Computed values

Compound	System	Theory	Remark	l = 0 component of the spin population in the atom's PAW augmentation sphere [electrons]	n_p↑ − n_p↓ within the atomic PAW sphere [electrons]	on-site d spin population (PAW sphere) [electrons]
non-crystalline Ga-Zn oxide of metal composition Ga:Zn = 1:1	Zn atom (neighbours O at 1.92, 1.96, 1.98 and 2.01 Å; nearest metal Zn at 2.92 Å; 4.99 Å from the defect) at an O vacancy (charge +1; the missing O was bonded to 2 Ga and 1 Zn; nearest metals Ga at 1.9 Å, Ga at 1.9 Å, Ga at 3.5 Å, Ga at 3.6 Å and Zn at 3.6 Å)	r2SCAN meta-GGA	a learned potential made the glass; the structure isn't a minimum in HSE06; this form is never the stable one in HSE06	0.002	0.004	0.005
non-crystalline In-Ga oxide of metal composition In:Ga = 1:5	Ga atom (neighbours O at 1.84, 1.88 and 1.88 Å; nearest metal Ga at 2.80 Å; 1.82 Å from the defect) with the most spin in its sphere at an O vacancy (charge +1; the missing O was bonded to 1 In and 2 Ga; nearest metals Ga at 1.8 Å, Ga at 2.0 Å, In at 2.1 Å, Ga at 3.6 Å and Ga at 3.6 Å)	r2SCAN meta-GGA	a learned potential made the glass; this form is never the stable one in HSE06	0.096	0.099	0.006
amorphous multicomponent oxide with In, Ga and Zn cations in a mole ratio of 2:1:1	In atom (neighbours O at 2.07, 2.09, 2.19, 2.27 and 2.32 Å; nearest metal Ga at 2.97 Å; 2.39 Å from the defect) at an O vacancy holding one H (charge 0; as H on metal; the missing O was bonded to 3 In and 1 Zn; nearest metals In at 1.8 Å, Zn at 2.1 Å, In at 2.2 Å, In at 2.4 Å and Ga at 3.3 Å)	HSE06 on r2SCAN geometries	a learned potential made the glass; it may ionize in a larger cell; this form is never the stable one in HSE06	0.072	0.047	0.012
amorphous In-Ga-Zn oxide (In:Ga:Zn = 1:1:4)	Zn atom (neighbours O at 1.92, 1.96 and 1.98 Å; nearest metal Zn at 2.74 Å; 1.99 Å from the defect) with the most spin in its sphere at an O vacancy (charge +1; the missing O was bonded to 4 Zn; nearest metals Zn at 2.0 Å, Zn at 2.1 Å, Zn at 2.2 Å, Zn at 3.2 Å and Zn at 3.3 Å)	HSE06 on r2SCAN geometries	a learned potential made the glass; this form is never the stable one in HSE06	0.055	0.056	0.003